formula  symmetry  system  theory  result
TiPtSTe3  P3m1  -  r2SCAN+D3(BJ)  cell length a 3.849 Å; lattice parameter c 11.63 Å
TiNb4Mo5  P4/mmm  -  DFT (r2SCAN)  cell length a 3.210 Å; lattice parameter c 16.01 Å; D_calc 9.056 g/cm^3; avg. NN distance r_NN 2.775 Å; separation of the closest pair of atoms 2.766 Å
InO  I4/mmm  Pb substituting for In, 5.56% Pb  DFT (r2SCAN)  cell length a 3.934 Å; lattice parameter c 9.614 Å; mean dopant-site bond length (CN = 4) 2.285 Å; lattice volume change on a per-atom basis 2.137 %
strontium orthostannate  P4_2/ncm  Ca on the Sr site, 1 in 8  DFT (r2SCAN)  cell length a 5.754 Å; lattice parameter c 12.47 Å; mean dopant-site bond length (CN = 7) 2.581 Å; lattice volume change on a per-atom basis -0.941 %